First-principles data

We ran N12 on a Ti_Nb center in monoclinic ordered KTa₀.₅Nb₀.₅O₃ (Cm) (site fraction 1/4) (remark: doubtful: the moment doesn't fit the electron count, so bands are partly filled on this k-mesh) and found that its total magnetic moment per cell is 0.640 Bohr magnetons and its largest atomic spin magnetic moment is 0.055 Bohr magnetons.

We ran r2SCAN meta-GGA on the (110) surface of Mg5La2Y (I4/mmm) (10.3 Å film) and found that its mean nearest-neighbour distance is 3.183 Å, its vertical distance between the film's topmost and bottommost nuclei is 8.480 Å and its closest atom–atom distance is 3.107 Å.

When MgCdS2 (Cm) is calculated with r2SCAN meta-GGA, the formation enthalpy is -1.2 eV per atom.

When the (0001) rhombohedral Pt₃AuSb₈ surface (R-3) (film thickness 3.8 Å) is calculated with DFT (PBEsol), the surface energy is 0.6 J m⁻².